Relaxed structures from a DFT study of interstitial Ar at the perfect 60° dislocation in Si (Fd-3m)

They can include metastable forms and reference structures, such as a clean host or a free molecule. Learned potentials proposed many of the starting structures, and made any amorphous part.

The host after the guest has left (Si576), relaxed in r2SCAN:
576
Lattice="18.2425 -18.9558 -1.0481 21.6862 18.9558 0.6063 0 0 15.3992" pbc="T T T"
Si 23.764 -0.415 -0.234
Si 17.619 -2.761 -0.067
Si 19.835 -16.202 0.026
Si 22.117 -15.41 0.033
Si 20.044 -6.718 0.05
Si 22.252 -5.928 0.042
Si 15.47 -3.598 0.007
Si 22.087 -3.565 -0.048
Si 24.289 -2.746 -0.037
Si 15.574 -15.349 0.102
Si 22.274 -13.044 0.079
Si 24.544 -12.288 0.114
Si 17.877 -12.218 0.104
Si 17.903 -9.868 0.116
Si 24.576 -9.9 0.108
Si 20.11 -9.077 0.086
Si 26.787 -6.707 0.111
Si 15.636 -5.951 0.091
Si 28.945 -3.451 0.108
Si 11.295 -3.183 0.148
Si 15.678 -13.019 0.158
Si 13.54 -9.155 0.185
Si 26.825 -9.113 0.162
Si 13.495 -6.836 0.151
Si 29.02 -5.851 0.168
Si 11.34 -9.892 0.347
Si 10.891 -0.934 0.335
Si 31.257 -2.719 0.365
Si 9.125 -6.146 0.488
Si 30.997 -0.377 0.543
Si 38.806 -0.421 0.538
Si 6.914 -6.799 0.608
Si 9.14 -3.861 0.594
Si 28.931 0.742 0.704
Si 4.987 -2.755 0.765
Si 35.058 2.901 0.801
Si 34.486 0.65 0.874
Si 30.861 3.759 0.875
Si 33.035 6.755 0.894
Si 5.436 -0.419 0.98
Si 7.71 0.306 1.046
Si 1.156 0.412 0.987
Si 30.833 6.061 1
Si 8.405 2.615 1.138
Si 28.604 9.849 1.138
Si 28.745 2.99 1.267
Si 10.844 3.288 1.34
Si 10.843 5.741 1.293
Si 26.453 6.796 1.318
Si 13.084 9.06 1.307
Si 26.406 9.117 1.302
Si 24.471 3.569 1.435
Si 17.677 5.916 1.422
Si 24.306 5.924 1.374
Si 13.095 6.635 1.353
Si 19.889 6.712 1.419
Si 19.835 9.077 1.398
Si 15.337 9.87 1.368
Si 22.048 9.875 1.372
Si 22.092 12.236 1.401
Si 15.377 12.269 1.367
Si 17.652 13.035 1.422
Si 24.301 13.059 1.353
Si 24.453 15.412 1.43
Si 15.623 2.726 1.485
Si 22.314 2.746 1.514
Si 17.83 3.549 1.499
Si 17.814 15.407 1.482
Si 20.109 16.195 1.491
Si 27.128 -0.349 1.629
Si 13.971 -0.458 1.672
Si 20.528 -0.412 1.708
Si 16.109 0.388 1.653
Si 22.703 0.402 1.701
Si 18.749 -3.563 1.875
Si 25.5 -3.521 1.932
Si 14.37 -2.809 1.927
Si 20.931 -2.758 1.857
Si 16.568 -16.22 2.003
Si 18.794 -15.392 1.971
Si 18.947 -13.031 2.019
Si 21.181 -12.238 2.008
Si 21.22 -9.872 2.012
Si 16.811 -9.077 2.048
Si 23.454 -9.089 2.024
Si 16.74 -6.73 2.018
Si 23.402 -6.711 1.983
Si 18.922 -5.92 1.968
Si 25.631 -5.903 2.015
Si 27.729 -2.648 1.973
Si 14.621 -12.217 2.095
Si 14.63 -9.892 2.112
Si 27.97 -9.927 2.107
Si 30.214 -6.624 2.121
Si 12.431 -6.193 2.13
Si 12.359 -3.911 2.052
Si 32.366 0.67 2.068
Si 32.503 -5.852 2.226
Si 10.238 -9.171 2.311
Si 32.595 -3.45 2.25
Si 10.226 -6.87 2.372
Si 34.978 -2.715 2.354
Si 37.872 0.388 2.511
Si 5.864 -5.975 2.555
Si 8.12 -2.955 2.553
Si 35.642 -0.412 2.557
Si 5.935 -3.647 2.657
Si 31.906 2.904 2.718
Si 34.05 3.732 2.737
Si 10.843 -0.901 2.779
Si 34.099 6.034 2.818
Si 2.194 -0.4 2.917
Si 4.483 0.4 2.95
Si 8.566 -0.674 2.966
Si 4.962 2.737 3.007
Si 29.735 6.795 2.958
Si 29.705 9.103 3.03
Si 7.306 3.46 3.067
Si 7.424 5.851 3.097
Si 27.582 5.975 3.193
Si 9.711 6.594 3.196
Si 11.96 9.899 3.215
Si 25.314 9.923 3.218
Si 12.15 2.624 3.319
Si 27.702 3.629 3.279
Si 14.287 5.879 3.298
Si 21.01 5.917 3.347
Si 16.52 6.698 3.334
Si 23.197 6.72 3.298
Si 16.478 9.08 3.302
Si 23.139 9.076 3.287
Si 18.717 9.869 3.322
Si 18.764 12.239 3.342
Si 25.344 12.251 3.262
Si 21.008 13.032 3.337
Si 18.993 2.751 3.443
Si 25.58 2.779 3.367
Si 14.396 3.496 3.374
Si 21.178 3.558 3.42
Si 21.182 15.394 3.404
Si 23.429 16.22 3.383
Si 12.686 0.305 3.5
Si 17.214 -0.422 3.621
Si 23.932 -0.396 3.639
Si 19.376 0.403 3.604
Si 26.11 0.469 3.598
Si 22.091 -3.556 3.806
Si 17.628 -2.764 3.791
Si 24.302 -2.746 3.823
Si 19.851 -16.194 3.887
Si 15.524 -15.411 3.94
Si 22.127 -15.395 3.889
Si 22.286 -13.028 3.932
Si 20.107 -9.081 3.937
Si 20.045 -6.718 3.899
Si 15.638 -5.951 3.948
Si 22.255 -5.923 3.894
Si 15.482 -3.598 3.853
Si 11.214 -3.002 3.861
Si 15.661 -13.059 3.997
Si 24.556 -12.266 3.964
Si 17.866 -12.241 3.955
Si 17.897 -9.882 3.966
Si 24.596 -9.873 3.957
Si 26.851 -9.073 4.012
Si 26.837 -6.646 3.96
Si 29.09 -5.749 4.016
Si 29.081 -3.29 3.954
Si 13.546 -9.173 4.069
Si 13.509 -6.865 4.059
Si 11.336 -9.885 4.216
Si 31.541 -2.602 4.183
Si 32.367 -0.319 4.202
Si 9.132 -6.102 4.324
Si 6.921 -6.772 4.447
Si 9.129 -3.803 4.418
Si 38.864 -0.431 4.429
Si 34.636 0.4 4.495
Si 5.012 -2.756 4.631
Si 34.996 2.759 4.603
Si 30.861 3.725 4.721
Si 30.829 6.037 4.833
Si 33.024 6.768 4.767
Si 5.538 -0.431 4.873
Si 1.176 0.419 4.856
Si 7.88 0.285 4.984
Si 8.439 2.621 5
Si 28.606 9.872 4.976
Si 10.851 5.747 5.149
Si 26.45 6.814 5.085
Si 26.405 9.134 5.106
Si 10.86 3.297 5.2
Si 24.308 5.932 5.213
Si 13.1 6.637 5.204
Si 13.088 9.063 5.159
Si 19.834 9.077 5.247
Si 15.339 9.876 5.215
Si 22.048 9.876 5.22
Si 15.38 12.275 5.212
Si 24.304 13.061 5.211
Si 15.61 2.727 5.331
Si 28.757 2.95 5.262
Si 17.824 3.545 5.347
Si 24.463 3.577 5.283
Si 17.672 5.914 5.271
Si 19.886 6.711 5.269
Si 22.093 12.238 5.252
Si 17.656 13.034 5.269
Si 17.82 15.405 5.325
Si 24.468 15.415 5.292
Si 20.115 16.193 5.342
Si 22.309 2.753 5.353
Si 13.835 -0.502 5.495
Si 20.549 -0.412 5.533
Si 16 0.378 5.486
Si 22.716 0.408 5.508
Si 27.268 -0.319 5.609
Si 18.751 -3.57 5.729
Si 20.931 -2.759 5.708
Si 18.785 -15.395 5.824
Si 23.413 -6.704 5.831
Si 18.925 -5.927 5.819
Si 12.285 -3.736 5.815
Si 25.533 -3.509 5.775
Si 14.371 -2.809 5.764
Si 27.781 -2.637 5.829
Si 16.551 -16.222 5.852
Si 18.945 -13.035 5.872
Si 14.61 -12.266 5.942
Si 21.182 -12.238 5.861
Si 21.223 -9.87 5.863
Si 16.805 -9.09 5.897
Si 23.459 -9.083 5.874
Si 16.743 -6.737 5.868
Si 12.381 -6.06 5.947
Si 25.647 -5.89 5.865
Si 14.634 -9.942 5.968
Si 27.977 -9.914 5.956
Si 30.229 -6.605 5.971
Si 32.517 -5.857 6.087
Si 32.647 -3.464 6.126
Si 31.444 0.664 6.136
Si 10.237 -9.136 6.159
Si 10.215 -6.836 6.216
Si 35.004 -2.745 6.226
Si 29.147 0.849 6.335
Si 5.879 -5.971 6.411
Si 8.177 -2.956 6.428
Si 35.598 -0.432 6.406
Si 37.845 0.389 6.366
Si 5.974 -3.639 6.524
Si 31.852 2.934 6.62
Si 34.036 3.633 6.558
Si 34.091 5.959 6.649
Si 2.193 -0.402 6.767
Si 4.455 0.41 6.77
Si 29.727 6.819 6.787
Si 8.758 -0.731 6.928
Si 4.967 2.743 6.854
Si 7.31 3.477 6.91
Si 7.427 5.865 6.943
Si 29.708 9.125 6.865
Si 27.518 6.155 7.023
Si 9.714 6.606 7.045
Si 27.596 3.871 7.062
Si 23.203 6.727 7.144
Si 16.477 9.078 7.15
Si 23.142 9.082 7.137
Si 11.964 9.913 7.062
Si 25.329 9.901 7.062
Si 25.358 12.239 7.111
Si 12.153 2.594 7.179
Si 25.572 2.791 7.209
Si 14.393 3.486 7.229
Si 14.285 5.872 7.151
Si 21.014 5.921 7.195
Si 16.517 6.696 7.184
Si 18.716 9.866 7.172
Si 18.763 12.236 7.193
Si 21.006 13.027 7.189
Si 23.417 16.22 7.231
Si 18.993 2.753 7.289
Si 21.178 3.559 7.267
Si 21.176 15.387 7.257
Si 17.209 -0.418 7.429
Si 12.744 0.278 7.423
Si 19.383 0.403 7.423
Si 25.969 0.441 7.433
Si 23.824 -0.401 7.474
Si 17.615 -2.76 7.632
Si 19.846 -16.201 7.739
Si 22.127 -15.404 7.741
Si 20.045 -6.722 7.749
Si 22.255 -5.925 7.742
Si 15.468 -3.596 7.706
Si 22.097 -3.559 7.651
Si 24.305 -2.739 7.661
Si 15.503 -15.425 7.794
Si 22.286 -13.035 7.783
Si 24.557 -12.271 7.817
Si 17.854 -12.246 7.803
Si 17.894 -9.888 7.815
Si 24.597 -9.876 7.808
Si 20.104 -9.085 7.786
Si 26.839 -6.648 7.811
Si 15.635 -5.948 7.79
Si 29.09 -3.303 7.813
Si 11.291 -3.178 7.847
Si 15.649 -13.075 7.853
Si 13.541 -9.148 7.884
Si 26.852 -9.074 7.862
Si 13.495 -6.831 7.851
Si 29.092 -5.756 7.871
Si 11.343 -9.879 8.05
Si 31.535 -2.622 8.042
Si 10.884 -0.93 8.036
Si 32.252 -0.317 8.098
Si 9.122 -6.141 8.191
Si 6.913 -6.8 8.304
Si 9.137 -3.856 8.295
Si 38.845 -0.432 8.288
Si 34.525 0.406 8.294
Si 4.981 -2.757 8.471
Si 34.971 2.742 8.458
Si 30.812 3.835 8.57
Si 33.033 6.771 8.591
Si 5.431 -0.421 8.697
Si 1.18 0.409 8.72
Si 30.82 6.12 8.687
Si 7.705 0.306 8.755
Si 29.065 0.895 8.793
Si 8.406 2.615 8.842
Si 28.603 9.847 8.832
Si 28.654 3.147 8.965
Si 10.845 3.289 9.041
Si 10.845 5.743 8.993
Si 26.434 6.828 8.987
Si 13.087 9.063 9.006
Si 26.395 9.14 8.985
Si 24.454 3.579 9.127
Si 17.677 5.922 9.121
Si 24.297 5.933 9.068
Si 13.097 6.636 9.052
Si 19.889 6.719 9.118
Si 19.832 9.085 9.101
Si 15.342 9.867 9.069
Si 22.048 9.879 9.073
Si 22.087 12.24 9.108
Si 15.387 12.261 9.07
Si 17.662 13.022 9.13
Si 24.299 13.056 9.055
Si 24.446 15.41 9.139
Si 15.624 2.728 9.183
Si 22.301 2.752 9.205
Si 17.831 3.554 9.197
Si 17.833 15.387 9.198
Si 20.121 16.188 9.203
Si 16.106 0.39 9.348
Si 13.969 -0.457 9.368
Si 20.514 -0.415 9.391
Si 27.182 -0.3 9.379
Si 22.684 0.405 9.376
Si 20.925 -2.761 9.55
Si 18.744 -3.57 9.571
Si 25.529 -3.501 9.62
Si 14.369 -2.807 9.626
Si 16.533 -16.236 9.698
Si 18.77 -15.4 9.669
Si 18.937 -13.039 9.718
Si 21.175 -12.24 9.706
Si 21.22 -9.872 9.71
Si 16.795 -9.097 9.744
Si 23.456 -9.083 9.721
Si 16.732 -6.744 9.715
Si 23.412 -6.703 9.678
Si 18.914 -5.93 9.665
Si 25.645 -5.886 9.71
Si 27.769 -2.612 9.665
Si 14.583 -12.26 9.783
Si 14.612 -9.924 9.805
Si 27.974 -9.924 9.805
Si 30.222 -6.622 9.823
Si 12.431 -6.189 9.829
Si 12.358 -3.907 9.75
Si 32.51 -5.877 9.939
Si 31.182 0.703 9.927
Si 10.238 -9.165 10.012
Si 32.627 -3.493 9.979
Si 10.227 -6.865 10.073
Si 34.972 -2.754 10.076
Si 35.492 -0.427 10.228
Si 37.766 0.384 10.205
Si 5.866 -5.982 10.257
Si 8.12 -2.954 10.256
Si 5.937 -3.653 10.358
Si 31.762 2.925 10.441
Si 33.964 3.617 10.39
Si 10.845 -0.9 10.481
Si 34.063 5.947 10.489
Si 8.569 -0.674 10.67
Si 2.179 -0.403 10.657
Si 4.474 0.399 10.67
Si 4.963 2.735 10.714
Si 29.727 6.811 10.666
Si 29.703 9.115 10.734
Si 7.307 3.46 10.77
Si 7.426 5.852 10.797
Si 27.539 6.079 10.89
Si 9.713 6.596 10.895
Si 11.961 9.901 10.912
Si 25.315 9.919 10.922
Si 12.153 2.624 11.019
Si 27.611 3.769 10.951
Si 14.289 5.879 10.997
Si 21.009 5.92 11.047
Si 16.522 6.701 11.037
Si 23.196 6.724 10.999
Si 16.478 9.085 11.01
Si 23.138 9.078 10.988
Si 18.717 9.874 11.034
Si 25.344 12.246 10.965
Si 18.992 2.753 11.142
Si 25.547 2.791 11.065
Si 14.399 3.496 11.074
Si 21.177 3.561 11.121
Si 18.758 12.247 11.064
Si 21.004 13.035 11.051
Si 21.168 15.397 11.131
Si 23.419 16.216 11.098
Si 12.689 0.305 11.201
Si 17.209 -0.423 11.314
Si 23.865 -0.401 11.315
Si 19.368 0.403 11.293
Si 26.021 0.463 11.27
Si 22.085 -3.562 11.495
Si 17.627 -2.766 11.487
Si 24.294 -2.746 11.506
Si 19.827 -16.201 11.584
Si 15.475 -15.43 11.626
Si 22.11 -15.401 11.586
Si 22.277 -13.034 11.629
Si 17.845 -12.252 11.649
Si 20.098 -9.089 11.632
Si 20.039 -6.725 11.594
Si 15.636 -5.955 11.644
Si 22.249 -5.929 11.587
Si 15.481 -3.601 11.55
Si 29.054 -3.325 11.649
Si 11.216 -3.001 11.562
Si 15.636 -13.076 11.689
Si 24.548 -12.272 11.661
Si 17.887 -9.892 11.662
Si 24.59 -9.88 11.654
Si 26.844 -9.083 11.709
Si 26.825 -6.659 11.658
Si 29.074 -5.773 11.715
Si 13.545 -9.18 11.762
Si 13.509 -6.87 11.755
Si 11.341 -9.902 11.905
Si 31.473 -2.652 11.874
Si 32.047 -0.328 11.88
Si 9.134 -6.102 12.026
Si 9.132 -3.803 12.118
Si 34.373 0.416 12.112
Si 6.924 -6.776 12.152
Si 38.725 -0.408 12.162
Si 5.015 -2.76 12.332
Si 34.932 2.738 12.285
Si 33.026 6.747 12.448
Si 30.823 3.763 12.456
Si 5.546 -0.435 12.576
Si 1.09 0.42 12.571
Si 30.821 6.064 12.555
Si 7.886 0.284 12.687
Si 8.441 2.621 12.7
Si 28.608 9.868 12.688
Si 10.851 5.745 12.847
Si 26.44 6.831 12.822
Si 26.402 9.145 12.825
Si 28.67 3.085 12.885
Si 10.862 3.296 12.899
Si 24.302 5.936 12.919
Si 13.101 6.635 12.902
Si 13.087 9.059 12.857
Si 15.336 9.877 12.928
Si 22.05 9.873 12.925
Si 15.369 12.278 12.938
Si 24.308 13.052 12.917
Si 15.612 2.726 13.032
Si 17.827 3.544 13.049
Si 24.459 3.582 12.995
Si 17.675 5.912 12.974
Si 19.889 6.709 12.973
Si 19.835 9.074 12.952
Si 22.095 12.234 12.957
Si 17.641 13.05 12.996
Si 24.472 15.407 12.997
Si 22.305 2.754 13.057
Si 17.776 15.43 13.08
Si 20.075 16.202 13.067
Si 13.84 -0.503 13.195
Si 20.523 -0.416 13.226
Si 27.118 -0.376 13.236
Si 16.005 0.377 13.187
Si 22.68 0.406 13.199
Si 18.749 -3.574 13.425
Si 20.929 -2.762 13.402
Si 16.509 -16.222 13.545
Si 18.757 -15.404 13.515
Si 23.395 -6.719 13.526
Si 18.922 -5.932 13.516
Si 12.288 -3.741 13.514
Si 25.493 -3.53 13.466
Si 14.373 -2.811 13.464
Si 27.728 -2.677 13.507
Si 18.93 -13.041 13.565
Si 14.596 -12.28 13.639
Si 21.169 -12.247 13.555
Si 21.212 -9.879 13.559
Si 16.799 -9.096 13.595
Si 23.448 -9.097 13.57
Si 16.739 -6.742 13.565
Si 12.383 -6.066 13.645
Si 25.624 -5.912 13.56
Si 14.627 -9.952 13.664
Si 27.967 -9.928 13.654
Si 30.203 -6.632 13.672
Si 28.928 0.937 13.724
Si 32.478 -5.844 13.805
Si 31.222 0.61 13.846
Si 10.241 -9.15 13.853
Si 10.218 -6.847 13.913
Si 32.538 -3.437 13.865
Si 34.89 -2.697 13.972
Si 5.883 -5.972 14.113
Si 8.182 -2.956 14.128
Si 37.629 0.412 14.097
Si 5.981 -3.641 14.223
Si 35.243 -0.335 14.172
Si 31.825 2.854 14.315
Si 34.011 3.6 14.264
Si 34.073 5.933 14.341
Si 2.175 -0.4 14.448
Si 4.444 0.41 14.458
Si 4.961 2.741 14.547
Si 29.73 6.811 14.517
Si 8.768 -0.733 14.625
Si 7.306 3.474 14.605
Si 7.421 5.859 14.64
Si 29.711 9.118 14.58
Si 9.709 6.598 14.742
Si 27.616 3.843 14.819
Si 27.522 6.133 14.751
Si 23.145 9.078 14.84
Si 11.956 9.895 14.759
Si 25.332 9.896 14.782
Si 25.363 12.234 14.82
Si 12.154 2.592 14.878
Si 25.578 2.777 14.913
Si 14.394 3.484 14.929
Si 14.284 5.87 14.85
Si 21.018 5.915 14.9
Si 16.517 6.692 14.886
Si 23.205 6.724 14.853
Si 16.476 9.074 14.854
Si 18.714 9.865 14.875
Si 18.761 12.235 14.898
Si 21.004 13.027 14.889
Si 23.415 16.219 14.926
Si 18.996 2.749 14.993
Si 21.182 3.554 14.976
Si 21.173 15.388 14.955
Si 17.213 -0.419 15.135
Si 12.749 0.277 15.124
Si 19.388 0.4 15.133
Si 25.896 0.409 15.103
